Within LAK on r2SCAN geometries, an O atom (bonded to 3 Ga; 2.82 Å from the defect) at an O vacancy holding two H (charge +2; as one H on metal and a hydroxyl; the missing O was bonded to 3 Ga; nearest metals Ga at 1.8 Å, Ga at 2.1 Å, Ga at 2.1 Å, Ga at 3.1 Å and Ga at 3.6 Å) in amorphous indium-gallium oxide (1:5 In:Ga) (remark: such values missed their lab check; a learned potential made the glass) is found to have a quadrupole coupling C_Q of ¹⁷O of 5.33 MHz. Within HSE06 on r2SCAN geometries, an O atom (bonded to 1 In, 1 Ga and 1 Zn; 3.71 Å from the defect) at interstitial H (charge -1; as a hydroxyl; nearest metals Ga at 2.5 Å, Zn at 2.6 Å, Zn at 2.6 Å, Zn at 2.9 Å and Ga at 2.9 Å) in amorphous mixed oxide of indium, gallium and zinc in the atomic proportions 1:1:4 (remark: such values missed their lab check; a learned potential made the glass; it may ionize in a larger cell; metals trap two of the electrons, and in HSE06 such forms are almost never as stable as charge +1) is found to have a quadrupole coupling C_Q of ¹⁷O of 4.18 MHz. Within LAK on r2SCAN geometries, an O atom (bonded to 3 In; 3.01 Å from the defect) at interstitial H (charge -1; as H on metal; nearest metals Zn at 1.6 Å, Ga at 1.8 Å, In at 2.8 Å, In at 3.1 Å and In at 3.3 Å) in amorphous mixed oxide of indium, gallium and zinc in the atomic proportions 2:1:2 (remark: such values missed their lab check; a learned potential made the glass; usually not the lowest form at this charge) is found to have a quadrupole coupling C_Q of ¹⁷O of 3.67 MHz. An O atom (bonded to 2 Ga and 1 Zn; 3.87 Å from the defect) at an O vacancy holding one H (charge +1; as H on metal; the missing O was bonded to 2 Ga and 1 Zn; nearest metals Ga at 1.7 Å, Zn at 2.0 Å, Ga at 2.5 Å, Zn at 2.9 Å and Ga at 3.1 Å) in amorphous gallium-zinc oxide (2:1 Ga:Zn) was studied in HSE06 on r2SCAN geometries (remark: such values missed their lab check; a learned potential made the glass; includes a lasting rearrangement of the glass), where its quadrupole coupling C_Q of ¹⁷O equals 5.52 MHz. An O atom (bonded to 1 In, 1 Ga and 2 Zn; 2.64 Å from the defect) at an O vacancy holding one H (charge -1; as H on metal; the missing O was bonded to 2 In and 2 Zn; nearest metals Zn at 1.7 Å, Zn at 2.0 Å, In at 2.1 Å, In at 2.1 Å and In at 3.1 Å) in amorphous mixed oxide of indium, gallium and zinc in the atomic proportions 1:1:2 was studied in LAK on r2SCAN geometries (remark: such values missed their lab check; a learned potential made the glass; it may ionize in a larger cell; metals trap two of the electrons, and in HSE06 such forms are almost never as stable as charge +1), where its quadrupole coupling C_Q of ¹⁷O equals -3.67 MHz. Within r²SCAN, an O atom (bonded to 1 In, 1 Ga and 1 Zn; 1.81 Å from the defect) at interstitial H (charge -1; as a hydroxyl; nearest metals Zn at 2.6 Å, In at 2.7 Å, Ga at 2.8 Å, Zn at 2.8 Å and In at 2.8 Å) in amorphous mixed oxide of indium, gallium and zinc in the atomic proportions 5:1:6 (remark: such values missed their lab check; a learned potential made the glass; it may ionize in a larger cell; metals trap two of the electrons, and in HSE06 such forms are almost never as stable as charge +1) is found to have a quadrupole coupling C_Q of ¹⁷O of 3.83 MHz and a field-gradient asymmetry η of 0.48. Within LAK on r2SCAN geometries, an O atom (bonded to 3 Ga; 2.62 Å from the defect) at an O vacancy (charge +2; the missing O was bonded to 1 In and 2 Ga; nearest metals In at 1.8 Å, Ga at 2.2 Å, Ga at 2.5 Å, In at 3.2 Å and Ga at 3.5 Å) in amorphous mixed oxide of indium, gallium and zinc in the atomic proportions 1:4:1 (remark: such values missed their lab check; a learned potential made the glass; includes a lasting rearrangement of the glass) is found to have a quadrupole coupling C_Q of ¹⁷O of 5.55 MHz. Within HSE06 on r2SCAN geometries, an O atom (bonded to 1 Ga and 2 Zn; 2.82 Å from the defect) at an O vacancy with one H 2.3 Å away (charge -1; as H on metal; the missing O was bonded to 2 Ga and 1 Zn; the metals nearest to the vacant site are Ga at 1.6 Å, Ga at 1.8 Å, Zn at 2.5 Å, Zn at 2.9 Å and Zn at 3.3 Å) in amorphous gallium-zinc oxide (1:5 Ga:Zn) (remark: such values missed their lab check; a learned potential made the glass; metals trap two of the electrons, and in HSE06 such forms are almost never as stable as charge +1) is found to have a quadrupole coupling C_Q of ¹⁷O of 4.96 MHz. An O atom (bonded to 2 In and 3 Zn; 2.96 Å from the defect) at an O vacancy with one H 2.9 Å away (charge -1; as H on metal; the missing O was bonded to 1 In and 3 Zn; the metals nearest to the vacant site are Zn at 1.5 Å, Zn at 1.6 Å, Zn at 1.9 Å, In at 2.7 Å and In at 2.9 Å) in amorphous indium-zinc oxide (1:2 In:Zn) was studied in HSE06 on r2SCAN geometries (remark: such values missed their lab check; a learned potential made the glass; metals trap two of the electrons, and in HSE06 such forms are almost never as stable as charge +1), where its quadrupole coupling C_Q of ¹⁷O equals -1.35 MHz. An O atom (bonded to 2 Ga and 1 Zn; 2.83 Å from the defect) at an O vacancy holding two H (charge 0; as two H on metals; the missing O was bonded to 1 Ga and 3 Zn; nearest metals Zn at 2.0 Å, Ga at 2.2 Å, Zn at 2.3 Å, Zn at 2.3 Å and Ga at 3.3 Å) in amorphous gallium-zinc oxide (1:2 Ga:Zn) was studied in LAK on r2SCAN geometries (remark: such values missed their lab check; a learned potential made the glass), where its quadrupole coupling C_Q of ¹⁷O equals 4.92 MHz. An O atom (bonded to 3 Ga at 1.83 to 1.94 Å) in non-crystalline Ga2O3 (defect-free, melt-quenched sample 6) was studied in HSE06 on r2SCAN geometries (remark: such values missed their lab check; a learned potential made the glass), where its quadrupole coupling C_Q of ¹⁷O equals 5.84 MHz. Within HSE06 on r2SCAN geometries, an O atom (bonded to 3 Ga at 1.86 to 1.91 Å) in amorphous In-Ga oxide (In:Ga = 1:2) (defect-free, quenched sample 3) (remark: such values missed their lab check; a learned potential made the glass) is found to have a quadrupole coupling C_Q of ¹⁷O of 4.56 MHz. Within r²SCAN, an O atom (bonded to 1 In, 1 Ga and 1 Zn; 3.60 Å from the defect) at an O vacancy (charge 0; the missing O was bonded to 1 In, 1 Ga and 1 Zn; nearest metals Ga at 1.7 Å, In at 1.8 Å, Zn at 1.9 Å, Ga at 3.7 Å and In at 4.0 Å) in amorphous mixed oxide of indium, gallium and zinc in the atomic proportions 1:2:1 (remark: such values missed their lab check; a learned potential made the glass) is found to have a quadrupole coupling C_Q of ¹⁷O of 5.35 MHz and a field-gradient asymmetry η of 0.07. Within r²SCAN, an O atom (bonded to 3 In and 1 Ga; 3.34 Å from the defect) at an O vacancy holding one H (charge -1; as H on metal; the missing O was bonded to 2 In and 2 Zn; nearest metals In at 1.7 Å, In at 2.0 Å, Zn at 2.3 Å, Zn at 2.9 Å and Ga at 3.6 Å) in amorphous mixed oxide of indium, gallium and zinc in the atomic proportions 5:1:3 (remark: such values missed their lab check; a learned potential made the glass; it may ionize in a larger cell; metals trap two of the electrons, and in HSE06 such forms are almost never as stable as charge +1) is found to have a quadrupole coupling C_Q of ¹⁷O of -2.68 MHz and a field-gradient asymmetry η of 0.10. An O atom (bonded to 3 Ga at 1.85 to 1.87 Å) in amorphous Ga-Zn oxide (Ga:Zn = 1:1) (defect-free, quenched sample 5) was studied in HSE06 on r2SCAN geometries (remark: such values missed their lab check; a learned potential made the glass), where its quadrupole coupling C_Q of ¹⁷O equals 5.63 MHz. Within LAK on r2SCAN geometries, an O atom (bonded to 1 In, 1 Ga and 2 Zn; 2.65 Å from the defect) at an O vacancy (charge +2; the missing O was bonded to 3 In; nearest metals In at 2.5 Å, In at 2.6 Å, In at 3.0 Å, Zn at 3.2 Å and Zn at 3.4 Å) in amorphous mixed oxide of indium, gallium and zinc in the atomic proportions 3:1:2 (remark: such values missed their lab check; a learned potential made the glass; the sign means little, as η is near 1) is found to have a quadrupole coupling C_Q of ¹⁷O of -3.69 MHz.